{"compound": "monoclinic WBr2F", "space_group": "C2/m, #12", "method": "r²SCAN+rVV10", "formation energy [eV per atom]": -1.12}
{"compound": "monoclinic Tl2Sn2S3 (thallium tin sulfide)", "space_group": "C2/c, #15", "method": "r²SCAN+rVV10", "formation energy [eV per atom]": -0.48}
{"compound": "monoclinic SrMnN2 (strontium manganese nitride)", "space_group": "P21, #4", "method": "DFT-r2SCAN", "formation energy [eV per atom]": -0.72}
{"compound": "trigonal CsCrVCl6 (cesium chromium vanadium chloride)", "space_group": "P3m1, #156", "method": "r²SCAN+rVV10", "formation energy [eV per atom]": -1.84}
{"compound": "orthorhombic Mn2TiO4 (manganese titanium oxide)", "space_group": "Imma, #74", "method": "r²SCAN+U", "formation energy [eV per atom]": -2.57, "expt.": "Mn2TiO4 (phase not stated): formation enthalpy = -1753.1 kJ/mol, or -2.5957 eV/atom (298 K)"}
{"compound": "monoclinic Cs3Cu2Br5 (cesium copper bromide)", "space_group": "P21/m, #11", "method": "r²SCAN+rVV10", "formation energy [eV per atom]": -1.37}
{"compound": "Y3Ni2", "space_group": "C2/m", "method": "DFT-r2SCAN", "formation energy [eV per atom]": -0.30}
{"compound": "orthorhombic YRuB3 (yttrium ruthenium boride)", "space_group": "Cmcm, #63", "system": "no spin", "method": "DFT-PBE", "formation energy [eV per atom]": -0.41}